{"compound": "decomposition of surface-bound SiH(CH3)2 to surface-bound Si(CH3)2 and hydrogen adatom on Ru(0001)", "method": "rev-vdW-DF2", "remark": "not checked against measurements", "ΔrE for separately adsorbed species [eV]": -0.06}